First-principles data

PBEsol predicts that a neutral nickel vacancy defect in MgScNi4 (No. 216) (periodic cell with 24 atoms) has a density of states N(E) averaged over approximately EF ± 0.4 eV of 0.882 states/eV per atom.